Calculated properties

r2SCAN+U+rVV10 gives KNaMnI$_4$ [#11] a ΔH$_f$ of -1.23 eV atom⁻¹.

r2SCAN predicts that ThPd$_2$Ge$_2$ [#139] has a modulus of rigidity of 48.7 GPa, a modulus of elasticity of 131 GPa, a Poisson ratio (ν) of 0.34, a crystal density of 10.4 g cm⁻³, an incompressibility K of 139 GPa and an A$_U$ of 0.23.

r2SCAN gives LaPt$_4$ZnAl$_2$ [#166] a zinc 3d occupation number per atom of 10, an occupied Zn 3d band center relative to the Fermi level of -7.67 eV, an aluminum 3p occupation number per atom of 2.3 and an occupied Al 3p band center relative to the Fermi level of -4.05 eV.

r2SCAN predicts that Mg$_2$Pd$_3$Au [#65] has a ΔH$_f$ of -0.61 eV atom⁻¹.

r2SCAN gives NdIr2B2 [Fddd] an elastic constant C$_{44}$ of 46.4 GPa, an elastic constant C$_{55}$ of 104 GPa and an elastic constant C$_{66}$ of 65.6 GPa.

r2SCAN gives Sc$_3$NiRu$_2$Ga$_3$ [#189] an electric field gradient V$_{zz}$ at Sc of 1.97 ×10²¹ V/m², an EFG asymmetry parameter η at the Sc site of 0.42, an unsigned quadrupole coupling constant (QCC) of Sc of 10.5 MHz, a position of the highest-frequency peak in the scandium NQR spectrum of 2.21 MHz, an electric field gradient V$_{zz}$ at Ni of 4.50 ×10²¹ V/m² and an EFG asymmetry parameter η at the Ni site of 0.00.

r2SCAN predicts that Ba$_2$SrIn$_2$ [#12] (remark: metallic, and in good metals electrons carry most of the heat) has a Pugh ratio (K/G) of 2.66, a longitudinal wave velocity of 2.53 km/s, a transverse elastic wave velocity v$_t$ of 1.27 km/s, a mean sound velocity v$_m$ of 1.42 km/s, a characteristic Debye temperature Θ of 123 K and a minimum lattice thermal conductivity κ$_{min}$ of 0.24 W/mK.

r2SCAN predicts that NaLa$_2$SbO$_6$ [#148] has an electric field gradient V$_{zz}$ at O of 5.79 ×10²¹ V/m², an EFG asymmetry parameter η at the O site of 0.51, an unsigned quadrupole coupling constant (QCC) of O of 3.59 MHz and a position of the highest-frequency peak in the oxygen NQR spectrum of 1.03 MHz.

r2SCAN+rVV10 predicts that C5H11Cl3GaN [P-1] has a hole mass 8° off [1−10] of 3.2 m_0, a hole mass 6° off [11−1] of 8.2 m_0 and a hole mass 12° off [101] of 15 m_0.

r2SCAN gives Y$_2$NiGa [#11] an orbital-resolved DOS at E$_F$ for Y 4d (eV⁻¹ per Y atom) of 0.63, an orbital-resolved DOS at E$_F$ for Ni 3d (eV⁻¹ per Ni atom) of 0.40, an orbital-resolved DOS at E$_F$ for Ga 4s (eV⁻¹ per Ga atom) of 0.019 and an orbital-resolved DOS at E$_F$ for Ga 4p (eV⁻¹ per Ga atom) of 0.74.

r2SCAN predicts that Sr2MgPt4Sn3 [P-4m2] has an intraband plasma frequency of 4.43 eV, an rms Fermi velocity ⟨v_F²⟩^(1/2) of 5.75 ×10⁵ m/s, a product of resistivity and mean free path of 15.2 ×10⁻¹⁶ Ω m², a plasma frequency along the direction where it is lowest of 3.68 eV, a max. plasma freq. of 4.76 eV and a ρ × λ (best axis) of 12.9 ×10⁻¹⁶ Ω m².

r2SCAN predicts that Ni$_2$AuGa [#123] has a modulus of rigidity of 73.6 GPa, a modulus of elasticity of 195 GPa, a Poisson ratio (ν) of 0.32, a crystal density of 12.3 g cm⁻³, an incompressibility K of 185 GPa and an A$_U$ of 0.73.